the reaction CH2NH2* → CH2NH* + H* on Si-terminated NbSi2(10-12) was studied in r2SCAN+rVV10//rev-vdW-DF2 (remark: not checked against measurements), where its reaction energy with each species adsorbed separately equals -0.10 eV.
The reaction P=O + HF → P(F)-OH of one molecule with one P=O bond in phosphosilicate glass with one P to eight Si (modelled as Si32P4O74) (at one 1.45 Å bond picked as typical, with the attacked P bonded to O at 1.45, O at 1.55, O at 1.55 and O at 1.59 Å, and the double bond's O to 1 P) was studied in PBE0-D3(BJ) on r2SCAN+rVV10 geometries (remark: the same calculation in r2SCAN+rVV10 missed its lab check on reaction energies; the glass is a bond-switching model), where its ΔEr with respect to the isolated gas molecule and the empty glass host (exothermic if < 0) equals 0.23 eV.
Within optB88-vdW//rev-vdW-DF2, the reaction Me-amd* + CH3CH2OH* → HMe-amd* + CH3CH2O* on Ni(111) (HMe-amd: N,N'-dimethylacetamidine, Me-amd: N,N'-dimethylacetamidinate) (remark: not checked against measurements) is found to have a reaction energy with each species adsorbed separately of -0.32 eV.
CCHCHCHC* dissociation into CHCHCHC* and C* on Ru(0001) with 9.8 preadsorbed O atoms per nm² (1.02 nm² of surface per periodic cell) was studied in optB88-vdW//rev-vdW-DF2 (remark: not checked against measurements), where its reaction energy with each species adsorbed separately equals 1.71 eV.
Within optB88-vdW//rev-vdW-DF2, the reaction Hf(CH3)2(Cp)* → Hf(CH3)(Cp)* + CH3* on Si-terminated HfSi(210) (axes b < c < a) (remark: this method puts whole depositions too far uphill) is found to have a reaction energy with each species adsorbed separately of 0.43 eV.
The reaction [C6H4N3]* + HfCp(NMe2)3 → NMe2* + [C6H4N3]Hf(C5H5)(NMe2)2* (HfCp(NMe2)3 = (cyclopentadienyl)tris(dimethylamido)hafnium) at a full inhibitor layer of benzotriazole (bound by benzotriazole → C6H4N3* + ½ H2; 4.7 per nm²), less one molecule per cell, on bare Cu(111) (1.48 nm² cell) was studied in optB88-vdW//r2SCAN+rVV10 (remark: not checked against measurements; a surface atom is drawn up, over an unknown barrier), where its reaction energy from the separated reactants to the adsorbed products equals -0.21 eV.
the reaction Ti(N(CH3)2)* + H* → Ti* + HN(CH3)2* on Si-terminated C49-TiSi2(021) (axes a < c < b) was studied in optB88-vdW//rev-vdW-DF2 (remark: this method puts whole depositions too far uphill), where its reaction energy with each species adsorbed separately equals 0.81 eV.
Within r2SCAN+rVV10, the reaction [CHO2]* + MoCl5 → Cl* + [CHO2]MoCl4* at a full inhibitor layer of HCOOH (bound by HCOOH → CHO2* + ½ H2; 7.2 per nm²) on clean Mo(110) surface (cell footprint 1.54 nm²) (remark: not checked against measurements) is found to have a reaction energy from the separated reactants to the adsorbed products of -1.17 eV.
Within HSE06-D3(BJ)//r2SCAN+rVV10 with a ωB97M-V cluster correction, the reaction PH2* + H* → PH* + H2(g) (elimination from an adsorbed fragment; the group's H leaves with the other site's H, and its P atom bonds to that site) at the two atoms of one dimer (Si-PH2 and Si-H) on otherwise H-covered Si(001)-2×1 (2.36 nm² cell) (remark: not checked against measurements) is found to have a reaction energy to the separated products of 1.30 eV, a ΔEr to the adsorbed product state, prior to desorption of 1.21 eV and an energy required to desorb the gaseous product of 0.08 eV.
the surface reaction CH3CH(CH2)CH3* → CH3C(CH2)CH3* + H* on the Al-terminated γ-TiAl(110) surface was studied in r2SCAN+rVV10//rev-vdW-DF2 (remark: not checked against measurements; the slab's lower magnetic state isn't used), where its reaction energy with each species adsorbed separately equals -0.21 eV.
CH2CH_ad → CH2C_ad + H_ad on RhSi(011) (MnP-type, Si-terminated, axes b < a < c) was studied in optB88-vdW//rev-vdW-DF2 (remark: not checked against measurements), where its reaction energy with each species adsorbed separately equals 0.64 eV.
The reaction Cl* + H* → HCl(g) (recombinative desorption) at the two atoms of one dimer (C-Cl and C-H) on otherwise H-covered diamond(001)-2×1 (cell cross-section 1.01 nm² parallel to the surface) was studied in HSE06-D3(BJ)//r2SCAN+rVV10 with a ωB97M-V cluster correction (remark: not checked against measurements), where its reaction energy to the separated products equals 3.27 eV.
MoO(NH3)Cl3* → MoO(NH2)Cl3* + H* on the Mo/N-terminated β-Mo2N(001) surface was studied in optB88-vdW//rev-vdW-DF2 (remark: this method puts whole depositions too far uphill), where its reaction energy with each species adsorbed separately equals -0.12 eV.
N2H4* dissociation to 2 NH2* on Ir(111) pre-covered with 13.6 F atoms/nm² (1.03 nm² of surface per periodic cell) was studied in rev-vdW-DF2 (remark: not checked against measurements), where its reaction energy with each species adsorbed separately equals 0.14 eV.
Within rev-vdW-DF2 on r2SCAN+rVV10 geometries, the reaction Si-Si + HF → Si-F + H-Si of one molecule with one Si-Si bond in amorphous hydrogenated silicon carbide (a-SiC:H) containing 42 at.% hydrogen (Si40C44H60 model) (at one 2.49 Å bond picked for a low product, with the attacked Si bonded to 1 H, 2 C and 1 Si, and the leaving Si to 3 C and 1 Si at angles of 98°, 107° and 135° to the bond) (remark: the same calculation in r2SCAN+rVV10 missed its lab check on reaction energies; the glass is a bond-switching model) is found to have a ΔEr with respect to the isolated gas molecule and the empty glass host (exothermic if < 0) of -1.85 eV.
Within rev-vdW-DF2, the reaction Al(Me-amd)(CH3)2* → Al(Me-amd)(CH3)* + CH3* on Co(0001) (Me-amd: N,N'-dimethylacetamidinate) (remark: this method puts whole depositions too far uphill) is found to have a reaction energy with each species adsorbed separately of -0.41 eV.
Within rev-vdW-DF2, the reaction CH2CHCHC* → CHCHCHC* + H* on Si-terminated TiSi(210) (axes b < c < a) (remark: not checked against measurements) is found to have a reaction energy with each species adsorbed separately of -0.40 eV.
The reaction [C4H10O3P]* + Mo(CO)6 → [C4H10O3P]Mo(CO)5* + CO at a full inhibitor layer of butylphosphonic acid (bound by BuPO3H2 + OH* → PC4H10O3* + H2O; 3.4 per nm²) on amorphous SiO2 with 4.1 OH per 100 Å² of surface (cell footprint 1.45 nm²) was studied in ωB97M-V//r2SCAN+rVV10 (remark: not checked against measurements; one patch of a glass that a learned potential made; the slab has a lower form), where its reaction energy from the separated reactants to the adsorbed products equals 0.21 eV.
Within r2SCAN+rVV10//rev-vdW-DF2, the reaction CHNH* → CNH* + H* on Ru/Si-terminated CsCl-type RuSi(110) (remark: not checked against measurements) is found to have a reaction energy with each species adsorbed separately of 0.11 eV.
Within rev-vdW-DF2, the reaction Ta((CH3)3CN)(NH3)* → Ta((CH3)3CN)* + NH3* on N-terminated ε-TaN(10-11) (remark: this method puts whole depositions too far uphill) is found to have a reaction energy with each species adsorbed separately of -0.26 eV.
Within r2SCAN+rVV10, the reaction C (second layer) + Ge (top layer) → C (top layer) + Ge (second layer) (direct exchange between the top two layers; the two bonded atoms swap places directly, with no adatom or vacancy to help) on Cl-terminated Ge(001)-(2×1) (cell cross-section 2.56 nm² parallel to the surface) (remark: not checked against measurements) is found to have a ΔE_rxn of 0.61 eV.
Within optB88-vdW//rev-vdW-DF2, the reaction CH2CH* + O* → C2H2* + OH* on Pt(111) (remark: not checked against measurements) is found to have a reaction energy with each species adsorbed separately of 0.05 eV.
Within RPBE//rev-vdW-DF2, the reaction SiI4* → SiI3* + I* on Ni/Si-terminated NiSi(111) (remark: not checked against measurements) is found to have a reaction energy with each species adsorbed separately of -1.59 eV.
Within optB88-vdW//rev-vdW-DF2, dissociation of adsorbed CH2CH into CH2C* and H* on Al-terminated RuAl(100) (remark: not checked against measurements) is found to have a reaction energy with each species adsorbed separately of 0.76 eV.